First-principles data

| formula | space group | method | result |
|---|---|---|---|
| W3MoCr4 | P4/mmm | r²SCAN | size of the spin moment per molybdenum atom with spin-orbit interaction included 0.19 Bohr magnetons; size of the spin moment per chromium atom with spin-orbit interaction included 0.26 Bohr magnetons; net spin moment μS from a spin-orbit calculation 0.35 μB per formula unit |
| Cs3Ca2PuCl9 | P-3m1 | HSE | calculated minimum vertical gap between the valence and conduction bands 1.70 eV |
| Ca6RhPd | C2/m | r2SCAN+rVV10 | E_f -0.27 eV atom⁻¹ |
| Gd3GaS6 | Cmc2_1 | r²SCAN | a-axis hole effective mass 0.81 m_e; effective hole mass along the crystallographic c axis 0.84 m_e; b-axis hole effective mass 22 m_e |